First-principles data

At the RPBE level, Th diffusion along the Σ11 (113)[1-10] symmetric tilt grain boundary in fcc Ir (remark: the same calculation in r2SCAN missed its lab check) shows an activation energy Q for diffusion parallel to [1-10], incl. any defect formation of 4.02 eV, an activation energy Q for diffusion parallel to [33-2], incl. any defect formation of 4.43 eV, a change in diffusion activation energy from bulk to boundary (direction of lowest activation energy) of 1.16 eV and an effective boundary activation energy with segregation, Q_gb + E_seg, minus the bulk activation energy (lowest-Q direction) of -1.42 eV. At the r2SCAN level, GB diffusion of In in the Σ5 (310)[001] symmetric tilt GB of fcc Rh (remark: this method missed its lab check; may depend on the cell's width) shows an activation energy Q for diffusion parallel to [001], incl. any defect formation of 1.98 eV, an activation energy Q for diffusion parallel to [1-30], incl. any defect formation of 2.20 eV, a change in diffusion activation energy from bulk to boundary (direction of lowest activation energy) of -1.45 eV and an effective boundary activation energy with segregation, Q_gb + E_seg, minus the bulk activation energy (lowest-Q direction) of -2.13 eV. According to PBEsol, B diffusion in bulk hcp Ru (remark: the same calculation in r2SCAN missed its lab check) has an activation energy for diffusion (including any defect formation energy) of 1.81 eV. At the r2SCAN level, W diffusion along the Σ17 (530)[001] symmetric tilt grain boundary in bcc Mo (remark: this method missed its lab check) shows an activation energy Q for diffusion parallel to [001], incl. any defect formation of 2.70 eV and an activation energy Q for diffusion parallel to [3-50], incl. any defect formation of 3.04 eV. According to RPBE, Au diffusion along the Σ11 (113)[1-10] symmetric tilt grain boundary in fcc Cu (remark: the same calculation in r2SCAN missed its lab check) has an activation energy Q for diffusion parallel to [1-10], incl. any defect formation of 1.14 eV, an activation energy Q for diffusion parallel to [33-2], incl. any defect formation of 1.57 eV, a change in diffusion activation energy from bulk to boundary (direction of lowest activation energy) of -0.43 eV and an effective boundary activation energy with segregation, Q_gb + E_seg, minus the bulk activation energy (lowest-Q direction) of -0.63 eV.